Calculated properties

At the rev-vdW-DF2 level, the reaction 1/11 Mo5Si3(s) + MoI4(g) → 16/11 MoI2(s) + 3/11 SiI4(g) (remark: this method missed its lab check, putting depositions too far uphill) shows a ΔEel for the reaction of -2.13 eV, a reaction free energy at 200 °C with each gas at 1 bar of -1.23 eV, a reaction free energy at 300 °C with each gas at 1 bar of -1.05 eV and a reaction free energy at 400 °C with each gas at 1 bar of -0.87 eV.
At the r²SCAN on HSE06 geometries level, the N_O-Ta_Hf associate in polar orthorhombic hafnium oxide (#29) (charge +1, spin 1/2, on the O site with 3 Hf at a mean 2.10 Å, about C1 symmetry, nucleus: N with 1 Ta at 2.00 Å and 2 Hf at 2.25 to 2.26 Å, part of the defect and with the most spin) (remark: the electron may be partly the host's own; in a test radical the isotropic part was over 25% off the all-electron value) shows a ¹⁴N Fermi contact hyperfine constant of 45.4 MHz and a dipolar hyperfine coupling T of ¹⁴N (A∥ = A_iso + 2T) of 36.9 MHz.
At the level of a mean-field microkinetic model on optB88-vdW//rev-vdW-DF2 (worse than guessing on published processes), thermal ALD of Ir on Ir(100) from Ir(EtCp)(cod), then NH3 (doses: 10 Pa for 2 s then 100 Pa for 10 s, with 5 s purges, cod: 1,5-cyclooctadiene) (remark: this model missed its lab check; the model has no sink for the precursor's carbon, so any that stays limits growth; near this end, the cycles swing, perhaps falsely, and their mean is taken) shows a T_min of the ALD window (scan range 50–400 °C) of 375 °C.
At the r²SCAN+rVV10 on rev-vdW-DF2 geometries level, an ordered monolayer of the amine C8H19N (R-NH2 → RNH2*, R = octyl) on bare Cu(110) surface (remark: not checked against measurements; a thicker slab binds a little more weakly; a small difference, which magnifies errors) shows an energy change per molecule added on taking the packing density from 3.72 to 4.46 per nm² (negative if energy is released) of -1.0 eV and an energy change per molecule added on taking the packing density from 4.46 to 5.58 per nm² (negative if energy is released) of -1.2 eV.
According to transition-state theory with Eckart tunneling on ωB97M-V//ωB97X-D3(BJ), the gas-phase abstraction Sc(Me-amd)Cp2 + CH3 → Sc(CH3NC(CH3)NCH2)Cp2 + CH4 (Me-amd: N,N'-dimethylacetamidinate) (remark: not checked against measurements) has a log10(k∞/k_coll) at 100 °C of -8.7, a log10(k∞/k_coll) at 200 °C of -8.0, a log10(k∞/k_coll) at 300 °C of -7.5 and a log10(k∞/k_coll) at 400 °C of -7.1.
According to r2SCAN meta-GGA, an In atom (with a share of the trapped electrons; neighbours O at 2.13, 2.15, 2.31 and 2.49 Å; nearest metal Zn at 2.71 Å; 1.71 Å from the defect) at an O vacancy with one H 3.9 Å away (charge -1; as H on metal; the missing O was bonded to 1 In and 3 Zn; the metals nearest to the vacant site are In at 1.7 Å, Zn at 1.8 Å, In at 2.4 Å, In at 2.5 Å and Zn at 3.2 Å) in amorphous In-Zn oxide (In:Zn = 1:2) (remark: such values missed their lab check, which had only other elements; a learned potential made the glass; it may ionize in a larger cell; metals trap two of the electrons, and in HSE06 such forms are almost never as stable as charge +1; includes a lasting rearrangement of the glass; the sign means little, as η is near 1) has a ¹¹⁵In NQCC (C_Q) of -245 MHz and a ηQ of 0.94.
At the HSE06 (relaxed in HSE06) level, one F atom replacing one O atom in amorphous In-Zn oxide (In:Zn atomic ratio 1:5) (remark: a learned potential made the glass; not checked against measurements; some of its traps are shallow in r2SCAN, and may ionise in a larger cell) shows a site-to-site variation (standard deviation) of the +1/-1 defect level of 0.32 eV.
At the HISS level, the S_O-V_O associate in monoclinic gallium oxide (3-fold Ga-coordinated O site (mean distance 1.91 Å) and 3-fold Ga-coordinated O site (mean distance 1.91 Å), total magnetic moment 0 μB for q = +2 and 1 μB for q = +1, metastable configuration for q = +2) (remark: one charge is never the lowest (negative U); one vibration describes it poorly; the host also self-traps holes; such barriers missed their lab check, and real ones can be far lower) shows a classical thermal barrier for hole capture from the 1D configuration-coordinate model, starting charge state +1 of 1.51 eV.
At the r²SCAN+rVV10//rev-vdW-DF2 level, the dissociation of adsorbed Al(CH₃)₃ into adsorbed Al(CH₃)₂ and CH₃ on the Al/Rh-terminated RhAl(110) surface already bearing 7.9 CH₃ per nm² (A = 1.01 nm²) (remark: the same calculation in rev-vdW-DF2 missed its lab check on clean surfaces' barriers; an adsorbed state may be short-lived; the barrier may be too high, as the path starts above the reactants' lowest state) shows a transition-state energy relative to the adsorbed reactant of 1.09 eV.
At the r²SCAN+rVV10 level, the etch step (*Si)(*SiH)2SiH + Br2(g) → (*Si)(*SiH)2SiBr + HBr(g) (Br2 replacing H) on Si(110) surface with each topmost Si atom bonded to one H atom (in-plane cell area of 1.25 nm²) shows a shift in the out-of-plane dipole per cell relative to the pre-step surface (positive toward vacuum, after reaction and loss of any volatile product) of -0.12 e Å.
According to r²SCAN on r²SCAN+rVV10 geometries, a Ta atom (bonded to 5 Cl, and to Ge of the surface) of intact adsorbed TaCl5 on clean Si₀.₅Ge₀.₅(100)-p(2×2) with buckled dimers (at a coverage of 0.82/nm²) (remark: one random arrangement of the alloy; partly dissociated, with a bond stretched by over 18%) has an atoms-in-molecules (AIM) charge on Ta in the ground state of 2.25 e.
According to r2SCAN meta-GGA, an O atom (bonded to 4 Zn; 3.23 Å from the defect) at an O vacancy with one H 3.6 Å away (charge -1; as H on metal; the missing O was bonded to 1 In, 2 Ga and 1 Zn; the metals nearest to the vacant site are Ga at 1.3 Å, In at 1.7 Å, Zn at 2.7 Å, Ga at 3.1 Å and Zn at 3.3 Å) in non-crystalline In–Ga–Zn oxide with [In]:[Ga]:[Zn] = 2:1:3 (remark: not checked against measurements; a learned potential made the glass; metals trap two of the electrons, and in HSE06 such forms are almost never as stable as charge +1; without the cell's charged background, about 0.2 eV higher per unit of positive charge; with the core hole its sign may differ) has an initial-state ΔBE(O 1s) vs. the O mean in the defect-free film of -0.06 eV and an O 1s binding energy shift in the initial-state approximation, relative to the same atom without the defect of -0.04 eV.
According to r2SCAN meta-GGA, a Zn atom (bonded to 5 O; 3.25 Å from the defect) at interstitial H (charge +1; as a hydroxyl; nearest metals Ga at 2.5 Å, Ga at 2.5 Å, Ga at 2.8 Å, Zn at 3.1 Å and Zn at 3.3 Å) in amorphous gallium zinc oxide with an atomic Ga:Zn ratio of 5:1 (remark: not checked against measurements; a learned potential made the glass; without the cell's charged background, about 0.2 eV higher per unit of positive charge; with the core hole its sign may differ) has an initial-state ΔBE(Zn 1s) vs. the Zn mean in the defect-free film of -0.01 eV and a Zn 1s binding energy shift in the initial-state approximation, relative to the same atom without the defect of 0.15 eV.
At the r²SCAN+rVV10//rev-vdW-DF2 level, the reaction CHCCHCC* → CCCHCC* + H* on Al/Ru-terminated RuAl(110) (remark: not checked against measurements; the slab's lower magnetic state isn't used) shows a reaction energy relative to isolated adsorbed species, without coadsorbate interactions of 0.17 eV.
At the r²SCAN on r²SCAN+rVV10 geometries level, a surface Al atom (bonded to 4 O, and to N of the adsorbate; 1.7 Å below the adsorbate-free surface's top heavy atom) beside intact adsorbed Zr(NEtMe)4 on OH-terminated amorphous Al₂O₃ (7.2 OH nm⁻²) (at a coverage of 0.45/nm²) (remark: one small patch, and a learned potential made the glass; the surface is metastable, as it has a lower form; at best metastable, as a reacted form is lower; a bond of the surface opens) shows an atoms-in-molecules (AIM) charge on Al in the ground state of 2.50 e and a q_Bader(Al) with the core hole (hole charge included) of 2.89 e.
According to HISS, a Ge dangling bond (backed by two Si and one Ge) with P in place of the Ge near the interface of SiO2 on relaxed Si0.25Ge0.75(001) (1.4 Å from interface 1 on the Si₀.₂₅Ge₀.₇₅ side) (remark: one site in one model; shallow levels aren't counted) has a stable charge state q for EF anywhere in the Si₀.₂₅Ge₀.₇₅ band gap of 0.00 e.
At the ωB97M-V//ωB97X-D3(BJ) (ωB97X-V for some structures) level, the precursor complex in the gas-phase ligand metathesis of MoHCl₄ with BH₃ giving MoH₂Cl₃ and BH₂Cl (doublet spin state) (remark: not checked against measurements) shows an enthalpy change from the free reactants at 298 K of -67.4 kJ mol⁻¹.
At the r²SCAN+rVV10 on rev-vdW-DF2 geometries level, an ordered monolayer of the phosphonic acid C4H11O3P (R-PO(OH)2 → RPO3H* + ½ H2, R = butyl) on bare CoSi2(111), ending in a Si-Co-Si trilayer (molecular coverage 3.28 nm⁻², 2 per periodic cell) (remark: not checked against measurements) shows a work function of the bare surface of 5.34 eV.
According to DFT (PBEsol), the band of the symmetric Si-O stretch of O bonded to two Si (mixed with the symmetric Si-O stretch of O bonded to C and Si; skeletal bend at Si bonded to four O; one mode per cell) at the reacting site after the step O-H* + Si(nPr)(OMe)3 → O-Si(OMe)3* + C3H8 on OH-terminated α-cristobalite SiO₂(101) with 4.9 single Si-OH groups per nm² (simulation cell of 1.6 nm²) (remark: not checked against measurements; the product may have lower forms) has an out-of-plane IR intensity per cell of 4.8 km/mol.
At the LAK on r²SCAN geometries level, an O atom (of a hydroxyl; neighbours Ga at 1.93 Å (which has 5 O), Zn at 2.08 Å (5 O), Zn at 2.16 Å (5 O); H at 0.973 Å; 0.97 Å from the defect) at interstitial H (charge +1; as a hydroxyl; nearest metals Zn at 2.4 Å, Ga at 2.4 Å, Ga at 2.5 Å, Zn at 2.6 Å and Ga at 2.7 Å) in amorphous Ga-Zn oxide (Ga:Zn = 2:1) (remark: such values missed their lab check; a learned potential made the glass) shows a ¹⁷O QCC (C_Q) of -5.54 MHz and a ηQ of 0.76.
According to r²SCAN+rVV10//rev-vdW-DF2, the dissociation of adsorbed CH₃CH₂I to adsorbed CH₂CH₂I and H on Rh(111) with 1.9 preadsorbed acetylacetonate ligands per nm² (1.57 nm² cell, acac: acetylacetonate) (remark: the same calculation in rev-vdW-DF2 missed its lab check on clean surfaces' barriers; the slab's lower magnetic state isn't used; the clean surface's cell may differ in width) has a transition-state destabilisation relative to the clean surface, both energies referenced to the gas (positive = less stable) of 0.91 eV.
According to rev-vdW-DF2//r²SCAN+rVV10, Si₂H₆ adsorbed on bare bixbyite-structured Y₂O₃(111) (adsorbed as the whole molecule, 0.52 per square nanometre) (remark: not checked against measurements; at best metastable, as a reacted form is lower in r2SCAN+rVV10) has an Ead (negative values indicate attraction to the surface) of -1.14 eV.
According to rev-vdW-DF2 on r²SCAN+rVV10 geometries, single V atom on freestanding 1T-PtS₂ monolayer with two S vacancies at nearest sites on opposite faces (remark: not checked against measurements; may not be converged; the empty opening is metastable; a trap on the path costs more to leave) has a through-sheet diffusion barrier from where the atom lands of 0.51 eV.
At the r2SCAN meta-GGA level, an O atom (bonded to 3 In; 2.84 Å from the defect) at interstitial H (charge -1; as H on metal; nearest metals In at 1.8 Å, In at 2.2 Å, Zn at 2.4 Å, Ga at 3.1 Å and Ga at 3.3 Å) in amorphous InGaZnO4 (remark: not checked against measurements; a learned potential made the glass; usually not the lowest form at this charge; includes a lasting rearrangement of the glass; without the cell's charged background, about 0.2 eV higher per unit of positive charge; with the core hole its sign may differ) shows an initial-state ΔBE(O 1s) vs. the O mean in the defect-free film of -0.47 eV and an O 1s binding energy shift in the initial-state approximation, relative to the same atom without the defect of 0.06 eV.